DFT results

Crystal, Symmetry, Functional, Computed widest gap near the Fermi level [eV], Computed gap between filled and empty levels [eV]
Na2YbCdSb2, "Pmc21, #26", HSE06, 0.812, 0.812
Zn3PBrI2, Pm, HSE06, 2.660, 2.660